Computed values

Q: What does TASK give for interstitial O near the interface of SiO2 on 4H-SiC(11-20) (1.7 Å into the amorphous SiO2 from interface 1, bonded to 1 O + 1 Si at charge 0, bonded to 2 Si at charge -2) (remark: one site in one model; one charge is only metastable; its rebonding leaves an atom further out short of a bond; its depth differs with its charge; the same calculation in HSE06 missed its lab check)?
A: The (0/-1) charge transition level above the VBM of 4H-SiC is -0.34 eV.